Computed values

1. β-Al0.75Ga1.25O3/β-Ga2O3 interface, (010) orientation, at the in-plane lattice constant of β-Al0.25Ga1.75O3: a dielectric-dependent hybrid + SOC conduction-band offset (second layer minus the first layer) -0.765 eV, computed band gap of the first layer 5.848 eV, computed band gap of the second layer 5.107 eV
2. InSe (0001) [R3m] contacted by Co2Si (001) [Pnma]: r2SCAN+rVV10 with HSE06 band edges (remark: this method failed a lab check: a barrier's change between two metals on one substrate) n-type Schottky barrier 0.58 eV, p-type Schottky barrier 0.55 eV
3. calcite-type CaCO3 (10−14)–Ag (111) interface: r2SCAN+rVV10 interfacial distance 2.52 angstrom
4. β-AlIn0.25Ga0.75O3/β-AlGaO3 interface, (010) orientation, at the in-plane lattice constant of β-Ga2O3: a dielectric-dependent hybrid + SOC (remark: this method failed a lab check: barrier for holes) valence-band offset (first layer minus the second layer) -0.070 eV
5. Fm-3m TiN(100) on I41/amd HfSiO4(110): r2SCAN+rVV10 with HSE06 band edges (remark: this method failed a lab check: a barrier's change between two metals on one substrate) n-type Schottky barrier 1.75 eV, p-type Schottky barrier 5.54 eV
6. Li2ZrF6 (10-11) [P-31m] contacted by TaSi2 (10-10) [P6422]: r2SCAN+rVV10 with HSE06 band edges (remark: this method failed a lab check: a barrier's change between two metals on one substrate) n-type Schottky barrier 0.89 eV, p-type Schottky barrier 8.10 eV
7. P21/m Ta2Se3(10-1) on P63mc CdS(10-10): r2SCAN+rVV10 (remark: this method failed a lab check: work of separation) W_sep 0.37 J/m²
8. ScNi2 on Ge(001): r2SCAN specific interface energy γ_i 0.06 J/m²